- amorphous HfO2 with 6.7 OH per 100 Å² of surface, reaction [C2H3O2]* + Hf(NO3)4 → NO3* + [C2H3O2]Hf(NO3)3* at a full inhibitor layer of acetic acid (bound by AcOH + OH* → C2H3O2* + H2O; 6.7 per nm²), less one molecule per cell,, 1.19 nm² supercell: ωB97M-V//r2SCAN+rVV10 (remark: not checked against measurements; one patch of a glass that a learned potential made) reaction energy (from the separated reactants to the adsorbed products) -0.81 eV